[rVV10] CaO: largest normal-mode wavenumber at the simulation cell's Brillouin-zone center = 387.2 1/cm
[r2SCAN] Na3H2F in P-3m1: largest normal-mode wavenumber at the simulation cell's Brillouin-zone center = 955.5 1/cm
[PET-OMAD-S (machine-learned potential)] KGaSe3 in Cmc21: largest normal-mode wavenumber at the simulation cell's Brillouin-zone center = 223.1 1/cm
[PBEsol] VGa in P21/m (remark: doubtful: the cells may differ in a second way, such as a distortion that only some of them made, so their differences needn't come from the stated change): largest normal-mode wavenumber at the simulation cell's Brillouin-zone center = 313.6 1/cm
[HSE06] ordered Ge0.25Si0.75 in C2/m: largest normal-mode wavenumber at the simulation cell's Brillouin-zone center = 516.2 1/cm
[PBEsol] IrPS in P213: largest normal-mode wavenumber at the simulation cell's Brillouin-zone center = 468.8 1/cm
[PBEsol] AlBiO3 in C2/m: largest normal-mode wavenumber at the simulation cell's Brillouin-zone center = 638.2 1/cm
[r2SCAN+rVV10] SrO in P4/nmm: largest normal-mode wavenumber at the simulation cell's Brillouin-zone center = 428.4 1/cm
[r2SCAN] Hg2MgSe2Te in I-4m2: largest normal-mode wavenumber at the simulation cell's Brillouin-zone center = 274.1 1/cm
[HSE06] Au2CdSiSe2STe in Cm: largest normal-mode wavenumber at the simulation cell's Brillouin-zone center = 508.3 1/cm, E_mix (ref. Au2CdSiS3Te and Au2CdSiSe3Te, both Cm) = 0.760 meV/atom
[MACE-MPA-0 (machine-learned potential)] SrTa2S4O2 in C2: largest normal-mode wavenumber at the simulation cell's Brillouin-zone center = 572.4 1/cm
[HSE06] Ca6Se3S2 in C2/m: largest normal-mode wavenumber at the simulation cell's Brillouin-zone center = 254.3 1/cm, E_mix (ref. Ca6S5 and Ca6Se5, both C2/m) = 6.766 meV/atom
[r2SCAN] CaIn2PbI3Br3 in P1: largest normal-mode wavenumber at the simulation cell's Brillouin-zone center = 184.1 1/cm, E_mix (ref. CaIn2PbBr6 and CaIn2PbI6, both R3) = 3.943 meV/atom
[PBEsol] KCuS in Cmcm: largest normal-mode wavenumber at the simulation cell's Brillouin-zone center = 324.4 1/cm
[MACE-MPA-0+D3(BJ) (machine-learned potential)] Y2H2Se3S in Pm: largest normal-mode wavenumber at the simulation cell's Brillouin-zone center = 2254 1/cm, E_mix (ref. YHSe2 and YHS2, both Pmn21) = 13.55 meV/atom
[r2SCAN] AgAlSe2 in Pmn21: largest normal-mode wavenumber at the simulation cell's Brillouin-zone center = 435.9 1/cm
[PBEsol] LiScTe2 in P-3m1: largest normal-mode wavenumber at the simulation cell's Brillouin-zone center = 314.4 1/cm
[PBEsol] Mg3CdHg2S6 in C2/m: largest normal-mode wavenumber at the simulation cell's Brillouin-zone center = 401.9 1/cm, E_mix (ref. MgHgS2 and MgCdS2, both R-3m) = -1.449 meV/atom
[r2SCAN+D3(BJ)] TePCl in P3m1: largest normal-mode wavenumber at the simulation cell's Brillouin-zone center = 355.3 1/cm
[HSE06] BeZnCd2SeTe3 in Amm2: largest normal-mode wavenumber at the simulation cell's Brillouin-zone center = 445.2 1/cm, E_mix (ref. Be2Cd2SeTe3 and Zn2Cd2SeTe3, both Amm2) = -9.511 meV/atom
[r2SCAN] CaNbNO2 in P4mm: largest normal-mode wavenumber at the simulation cell's Brillouin-zone center = 939.8 1/cm
[PET-OMat-S (machine-learned potential)] PtAlGe in F-43m: largest normal-mode wavenumber at the simulation cell's Brillouin-zone center = 272.6 1/cm
[r2SCAN] Mg2CdSnTe4 in P2/m: largest normal-mode wavenumber at the simulation cell's Brillouin-zone center = 210.3 1/cm
[PET-OMat-S+D3(BJ) (machine-learned potential)] HgTe in Pnma: largest normal-mode wavenumber at the simulation cell's Brillouin-zone center = 146.8 1/cm
[PBEsol] LaLuO3 in P-6m2: largest normal-mode wavenumber at the simulation cell's Brillouin-zone center = 624.0 1/cm
[PBEsol] SiSSe in Cc: largest normal-mode wavenumber at the simulation cell's Brillouin-zone center = 515.1 1/cm
[PET-OMat-S (machine-learned potential)] Hf2SbAsBi2 in P4mm: largest normal-mode wavenumber at the simulation cell's Brillouin-zone center = 173.4 1/cm, E_mix (ref. HfAsBi and HfSbBi, both P4/nmm) = 28.46 meV/atom
[PBEsol] Si6GeC5 in P31m: largest normal-mode wavenumber at the simulation cell's Brillouin-zone center = 802.9 1/cm, E_mix (ref. SiC and SiGe, both P63mc) = 202.6 meV/atom
[r2SCAN] SrNb2O6 in C2/m: largest normal-mode wavenumber at the simulation cell's Brillouin-zone center = 858.2 1/cm
[MACE-MPA-0 (machine-learned potential)] ZrRuIrIn in I-4m2: largest normal-mode wavenumber at the simulation cell's Brillouin-zone center = 202.9 1/cm
[HSE06+D3] CuAuC8N6 in Cm: largest normal-mode wavenumber at the simulation cell's Brillouin-zone center = 2396 1/cm
[HSE06] BaSr2CaO4 in Cmmm: largest normal-mode wavenumber at the simulation cell's Brillouin-zone center = 440.7 1/cm, E_mix (ref. BaSr3O4 and BaCa3O4, both Cmmm) = -2.503 meV/atom